DFT results

When trigonal Ga₃AlAs₂Sb₂ in #156 ((112̄0) plane strained biaxially by -3%) is calculated with optPBE-vdW, the cell volume per atom is 26.0 Å³/atom.